Computed values

Crystal	Space group	Case	Method	Result
Ga2GeTe	I-42d	-	r2SCAN	mass density 5.31 g/cm^3; formation energy with respect to competing phases -21 meV atom⁻¹; atomization energy per atom 3.20 eV per atom
terbium indium carbide Tb3InC	Pm-3m, no. 221	-	r2SCAN	mass density 8.33 g/cm^3; formation energy with respect to competing phases -128 meV atom⁻¹; density of states at the Fermi level 0.09 per eV per atom
indium bismuth telluride In2BiTe	P-3m1, no. 164	-	r²SCAN+rVV10	mass density 6.32 g/cm^3; formation energy with respect to competing phases 57 meV atom⁻¹; atomization energy per atom 2.77 eV per atom; density of states at the Fermi level 0.02 per eV per atom
sodium zinc arsenide NaZnAs	P4/nmm, no. 129	-	r2SCAN	mass density 4.50 g/cm^3; formation energy with respect to competing phases -96 meV atom⁻¹; atomization energy per atom 2.35 eV per atom
YMg32Rh31Si32	Cm	-	r2SCAN	mass density 5.52 g/cm^3; formation energy with respect to competing phases 32 meV atom⁻¹; atomization energy per atom 4.64 eV per atom; density of states at the Fermi level 0.36 per eV per atom
Ba8Sr7Rh(O2)16	P1	-	r2SCAN	mass density 5.14 g/cm^3; formation energy with respect to competing phases 89 meV atom⁻¹; atomization energy per atom 4.55 eV per atom
palladium mercury antimonide Pd5HgSb	P4/mmm, no. 123	-	r²SCAN+rVV10	mass density 11.82 g/cm^3; formation energy with respect to competing phases 21 meV atom⁻¹; atomization energy per atom 4.01 eV per atom; density of states at the Fermi level 0.31 per eV per atom
Cu8In7SbSe8S8	P1, no. 1	ISPIN = 1	r²SCANh	mass density 5.25 g/cm^3